First-principles data

HSE06-D3(BJ)//r2SCAN+rVV10 run on a-SiO2 (4.1 OH/nm²), reaction O-H* + AlMe2(OiPr) → O-AlMe(OiPr)* + CH4 (AlMe2(OiPr) = isopropoxodimethylaluminium) at a full inhibitor layer of acetic acid (bound by AcOH + OH* → C2H3O2* + H2O; 3.4 per nm²), less one molecule per cell,, 1.45 nm² cell (remark: not checked against measurements; one patch of a glass that a learned potential made; the slab has a lower form) finished: transition-state energy (relative to the separated reactants) = -0.58 eV, activation barrier (from the adsorbed state) = 0.81 eV, shift of the transition-state energy by the inhibitor (inhibited less uninhibited surface, each at its best site) = 0.54 eV, reaction energy (from the separated reactants to the adsorbed products) = -2.29 eV, reaction energy (from the separated reactants to the separated products) = -2.52 eV
r2SCAN + Landauer transport run on the asymmetric 50.1° grain boundary (2 -3 0)/(-2 8 -7) (Σ39) in bcc W (remark: this method missed its lab check) finished: specific resistance = 1.67 fΩ m², mean electron reflection probability (incident from the (2 -3 0) grain) = 58.3 %, mean electron reflection probability (incident from the (-2 8 -7) grain) = 57.6 %, Landauer conductance per area = 0.3471 ×10¹⁵ S/m²
HSE06 (partly with r2SCAN force constants) + T-matrix and Boltzmann transport run on InN, arsenic-on-indium substitution, charge +2, no free-carrier scattering, 1e20 defects/cm³, averaged over directions (remark: the same calculation in r2SCAN missed its lab check on dopants that give free carriers; the defect's scattering is probably a little low) finished: lattice thermal conductivity at 300 K (with only the defect's force-constant change) = 74.9 W/(m K)
optB88-vdW//rev-vdW-DF2 run on the reaction CH3C* → CH2C* + H* on Si-terminated C49-TiSi2(021) (axes a < c < b) (remark: not checked against measurements) finished: reaction energy (each species adsorbed separately) = 0.36 eV
transition-state theory on optB88-vdW//r2SCAN+rVV10 run on NH2/NH-terminated amorphous Si3N4 (4.3 NH2/nm², 4.3 NH/nm²), reaction Ru(tmm)(CO)3 → Ru(tmm)(CO)2* + CO (Ru(tmm)(CO)3 = tricarbonyl(trimethylenemethane)ruthenium), 1.16 nm² cell, gas at 10 Pa (remark: r2SCAN+rVV10 missed its lab check on sticking probabilities; its edge-sharing tetrahedra may be unusually reactive; one patch of a glass that a learned potential made; the slab has a lower form) finished: Arrhenius activation energy of the reaction from the adsorbed state (250 °C) = 1.46 eV, log10 of the rate constant of the reaction from the adsorbed state in s⁻¹ (250 °C) = -1.1, log10 of the reverse rate constant in s⁻¹ (250 °C) = 5.6, log10 of the reaction probability per collision (250 °C) = -11.8
DFT-HSE06 run on 2H-MoS2 in P63/mmc, Pt on Mo's site (remark: spin-orbit coupling matters here, and is left out; less sure for a partly filled d or f shell; a charge may not be stable) finished: transition level above valence band (-1/-2) = 1.39 eV, transition level below conduction band (-1/-2) = 0.06 eV
DFT-r2SCAN run on a-In–Ga–Zn–O with cation ratio In:Ga:Zn = 1:2:1, O atom (neighbours Ga at 1.80 Å (which has 3 O), Ga at 1.80 Å (4 O); 2.93 Å from the defect) at an O vacancy (charge +1; the missing O was bonded to 3 Ga; nearest metals Ga at 1.8 Å, Ga at 1.8 Å, Ga at 2.4 Å, Ga at 3.3 Å and Zn at 3.4 Å) (remark: a learned potential made the glass; this form is never the stable one in HSE06) finished: net s spin on the atom (in its PAW sphere) = 0.006 electrons, net p spin on the atom (in its PAW sphere) = 0.101 electrons
DFT-r2SCAN run on AlAs in F-43m, Si on Al's site at the intrinsic stacking fault on (111), charge +1 (remark: not checked against measurements) finished: segregation energy (on the site nearest the fault plane, negative if bound, from the side of the polar fault on which the guest's energy is lower) = 0.038 eV, segregation energy (on the lowest site near the fault, negative if bound, from the side of the polar fault on which the guest's energy is lower) = 0.007 eV